Compound & Symmetry & Case & experiment & Theory & Remark & Result \\
\hline
CdI2-type hafnium disulfide & - & - & - & PET-OMat-S (machine-learned potential) & doubtful: it includes the strain energy of another functional's geometry & enthalpy of formation -1.6 eV per atom \\
monoclinic InGaO₃(100) slab & C2/m & 19.1-Å-thick slab & - & PBEsol & - & VBM depth below vacuum 6.7 eV \\
TiNiGe2 & Pmn21 & (100) surface, 7.7 Å film & - & r2SCAN & - & work function Φ 4.4 eV \\
Ge₄S₃Se₅(100) slab & C2 & 5.1-Å-thick slab & - & PBE & - & electron affinity 4.4 eV \\
Si₃Ge₂Sn & P3m1 & - & - & HSE06 & - & calculated largest Eg near the Fermi energy 0.854 eV; calculated ε(lowest unoccupied) − ε(highest occupied) 0.854 eV \\
ZrNbCN(112̄0) slab & R3m & 6.4-Å-thick slab & - & PBEsol & - & mean nearest-neighbour (NN) spacing 2.105 angstrom; film thickness (nucleus to nucleus) 4.774 angstrom; min. internuclear distance 2.031 angstrom \\
HfMoCN & P3m1 & neutral V_Mo center, 36-atom simulation cell & - & PBE & - & average outward displacement of the defect's nearest neighbors 0.103 angstrom; maximum change in position of a host atom 0.147 angstrom \\
Pb₄SnSe₅(010) slab & R3̄m & 4.3-Å-thick slab & - & LAK & - & VBM depth below vacuum 4.7 eV \\
Si₂CGe(010) slab & Cm & 6.9-Å-thick slab & - & LDA & - & electron affinity 4.7 eV \\
PbSb2O6-type CaSb2O6 & P-31m & (11-20) surface, 10.6 Å film & - & PBE+D3(BJ) & doubtful: it includes the strain energy of another functional's geometry & surface energy γ 1.5 J/m² \\
wurtzite aluminum phosphide & - & - & AlP (cubic, F-43m): smallest direct gap 3.6 eV (4.2 K, at Γ point) & rSCAN & - & calculated direct gap Eg,dir 2.822 eV \\
Y₃Sc₃FeSbP & Pm & - & - & PET-OMat-S (machine-learned potential) & - & G_Hill 36.21 GPa; Hill Young's modulus EH 91.68 GPa; Γ-point frequency of the computational cell's topmost phonon branch 239.2 cm^-1; enthalpy of mixing ΔH_mix from the Amm2 end members Y₃Sc₃FeSb₂ and Y₃Sc₃FeP₂ 8.011 meV/atom; isotropic Poisson ratio (VRH) 0.266; speed of sound (longitudinal, polycrystalline) 4.795 km/s \\